DFT results

AlMe3 adsorbed on α-quartz SiO2(0001) with 9.7 geminal silanols per nm², coverage 0.70 per nm², intact | RPA+rSE@PBEsol//r²SCAN+rVV10 (remark: not checked against measurements; counts from the monomer, though the vapour can be largely dimers) | E_ads (negative for stable adsorption): -0.92 eV
Mo((CH3)3CN)2(N(CH3)2)2 adsorbed on Mo/N-terminated β-Mo2N(001) | optB88-vdW//rev-vdW-DF2 (remark: the same calculation in rev-vdW-DF2 missed its lab check) | adsorption energy (negative values indicate binding): -5.58 eV | formation energy relative to Mo(s), CH4(g), NH3(g) and H2(g): 4.54 eV
HCl(ads) on hex. MoSi2(10-11) (Si-term.) | r²SCAN+rVV10//rev-vdW-DF2 (remark: the same calculation in rev-vdW-DF2 missed its lab check; some starts fell apart, so it may be short-lived) | adsorption energy (negative values indicate binding): -0.26 eV
SiHMe3 adsorbed on Si(100)-(2×1), with one NH2 and one H on each dimer, and every NH2 on the same side of the row, adsorbed without dissociation, 0.85/nm² | RPBE-D3//r²SCAN+rVV10 (remark: not checked against measurements) | E_ads (negative for stable adsorption): -0.40 eV